Simulation summary

Formula; Space group; Case; Theory; Remark; Result
NH3 on a suspended single layer of MoS2; -; adsorbed without dissociation, 0.72/nm²; r2SCAN+rVV10; -; "net Bader charge of the adsorbate 0.03 e; vacuum level shift ΔE_vac due to adsorption -0.46 eV"
argutite (GeO2); -; germanium–oxygen divacancy, charge -1, spin 1/2, about Cs symmetry, nucleus: Ge with 6 O at 1.74 to 1.96 Å, 1.91 Å from the atom with the most spin; DD-PBE0 on HSE06 geometries; -; "⁷³Ge quadrupolar coupling constant 36.2 MHz; Voronoi spin population of the atom -0.008 electrons"
cubic InLi2Pt; F-43m; -; RPBE; -; unit cell dimension a 6.4487 Å
bixbyite-structure In2O3(111) fluorinated to 3.4 F per nm²; -; reaction In* + 3 F* + 2 SiI4(g) → In vacancy + InFI2(g) + 2 SiFI3(g) at a top In atom (originally bonded to 3 O and 3 F), 1.78 nm² surface cell; r2SCAN+rVV10; this method missed its lab check on which materials etch; overall energy of reaction per atom etched 3.50 eV